- VKS2O8 (C2/m, #12), neutral interstitial Cu (Cu_{i}), 36 atoms/cell: r2SCAN+D3(BJ) total spin magnetic moment of the cell 7 μ_B, largest atomic spin magnetic moment 2.005 μ_B
- TaScPb2O6 (Pmm2, #25), Cl incorporated on the O sublattice (Cl_{O}) (site 3 of 5), 8.33% Cl-doped: mTASK (remark: doubtful) total spin magnetic moment of the cell 0.962 μ_B, largest atomic spin magnetic moment 0.467 μ_B